Formula, Case, Theory, Remark, Defect segregation energy with respect to bulk Al3Sc (negative = bound) [eV]
diffusion of the pair of substitutional Si and a vacancy on Al sites along the Σ11 (113)[1-10] symmetric tilt grain boundary in L12 Al3Sc, -, PBEsol, not checked against measurements, -0.13
diffusion of the pair of substitutional Ti and a vacancy on Al sites along the coincidence interface of Al3Sc(111) with Ti-terminated TiN(111), "matched at 1:4 surface cells, rotated by 0°, TiN strained by -3.4% and -3.4%", r2SCAN, this method missed its lab check; an idealized interface; not relaxed in its magnetic state, 0.12
diffusion of the interstitial O along the coincidence interface of Al3Sc(111) with N-terminated wurtzite AlN(000-1), "4:13 lattice match, 13.9° rotation, strains of 3.2% and 3.2% in AlN", RPBE, the same calculation in r2SCAN missed its lab check; an idealized interface, -1.64
diffusion of the Al self-interstitial along the coincidence interface of Al3Sc(111) with Ru(0001), "coincidence lattice with 3:13 surface cells, θ = 16.1°, ε(Ru) = 2.7%, 2.7%", r2SCAN, "this method missed its lab check; an idealized interface; may depend on the cell's width; metastable, as the host can rebuild around the defect", -1.65